With DFT (PBEsol), we obtain for SnSi8C [R3m] a bulk modulus of 88 GPa.
With DFT (r2SCAN), we obtain for GaAl4N2Sb3 [R3m] a volume of 21.3 Å³/atom.